Formula; Case; Method; Remark; Result
AlOF in amorphous form; ligand transfer F* + SiBr4 → Br* + SiFBr3, which hands Br to a top Al atom (originally bonded to 4 F and 2 O), surface area of 1.39 nm² per cell; r2SCAN+rVV10; "one site of one small amorphous model; the starting site has a lower form"; "transition-state Bader charge of the reacting Al atom 2.62 e; transition-state Bader charge of the reacting F atom -0.92 e; transition-state Bader charge of the reacting Si atom 2.71 e; transition-state Bader charge of the reacting Br atom -0.63 e"
adsorbate-free α-Al2O3(1-102); etch step CF3I(g) → CF3 (on 1 Al and 1 O) + I (on 2 Al) (CF3I breaking its C-I bond), simulation cell of 1.22 nm²; r2SCAN+rVV10; charges from the smooth valence density; "transition-state Bader charge q of the reacting aluminum atom 2.48 e; transition-state Bader charge q of the reacting oxygen atom -1.33 e; transition-state Bader charge q of the reacting carbon atom 1.92 e; transition-state Bader charge q of the reacting iodine atom -0.32 e"